{"formula": "trigonal InCuRb2Cl6", "sg": "P-3m1", "xc": "r2SCAN+rVV10", "calculated VBM–CBM gap [eV]": 1.35}
{"formula": "monoclinic CrCsCl3", "sg": "Cc", "xc": "r2SCAN+U+rVV10", "maximum altermagnetic splitting ΔE_max [eV]": 0.09, "average AM spin splitting [eV]": 0.031, "E(lowest non-altermagnetic order) − E(lowest altermagnetic order) [meV per magnetic atom]": 15.6}
{"formula": "LaAc2MnO", "sg": "P4/mmm", "xc": "r2SCAN", "formation energy per atom [eV atom⁻¹]": -1.09}
{"formula": "cubic BeRb3F5", "sg": "P-43m", "xc": "PBE", "formation energy per atom [eV atom⁻¹]": -2.94}
{"formula": "monoclinic CuLuSe2", "sg": "P21/c", "case": "compare: mixture", "xc": "PBEsol", "PBEsol equilibrium volume [Å³/atom]": 19.56, "formation energy calculated with the PBEsol functional [eV atom⁻¹]": -1.150}
{"formula": "monoclinic CrPbCs2Cl6", "sg": "C2/c", "xc": "r2SCAN+U+rVV10", "crystallographic density Dx [g/cm³]": 4.05, "signed distance to the hull of all other phases (positive above) [meV per atom]": 15}
{"formula": "cubic Yb3SbN", "sg": "Pm-3m", "xc": "r2SCAN", "net magnetization [μB per atom]": 0.00}
{"formula": "triclinic MnNaAsPO7", "sg": "P1", "case": "element: Na", "xc": "r2SCAN+U", "energy above hull after full Na removal [meV per atom]": 27}
{"formula": "orthorhombic NiFeW2B2", "sg": "Pmn21", "case": "NSP calculation", "xc": "r2SCAN", "formation energy per atom [eV atom⁻¹]": -0.31}
{"formula": "hexagonal TiRbCl3", "sg": "P-6m2", "xc": "r2SCAN+rVV10", "crystallographic density Dx [g/cm³]": 3.21, "signed distance to the hull of all other phases (positive above) [meV per atom]": 37, "cohesive energy per atom [eV atom⁻¹]": 3.99}
{"formula": "Mg2NiIrO6", "sg": "R3", "xc": "r2SCAN+U", "formation energy per atom [eV atom⁻¹]": -1.80}
{"formula": "CoSeO3·H2O", "sg": "P-1", "case": "double counting: following, kelvin: 600", "xc": "PBEsol+DMFT at 600 K, paramagnetic", "PM-phase electronic gap within DMFT [eV]": 4.4, "DMFT long-time local moment along one axis in the paramagnetic state, maximum over sites [μB]": 2.9, "largest single-axis instantaneous local moment from dynamical mean-field theory [μB]": 2.90}
{"formula": "monoclinic Bi2RbCsO4", "sg": "C2", "xc": "r2SCAN", "formation energy per atom [eV atom⁻¹]": -1.45}
{"formula": "monoclinic AlLuSrO4", "sg": "C2/m", "xc": "r2SCAN", "crystallographic density Dx [g/cm³]": 7.25, "signed distance to the hull of all other phases (positive above) [meV per atom]": 64, "cohesive energy per atom [eV atom⁻¹]": 6.43}
{"formula": "hexagonal Be2U6Li", "sg": "P6/mmm", "xc": "r2SCAN", "mean atomic volume [Å³/atom]": 15.9}
{"formula": "quaternary Heusler CoFeMnSi", "xc": "HSE06", "Heyd–Scuseria–Ernzerhof (HSE06) energy gap Eg [eV]": 0.00}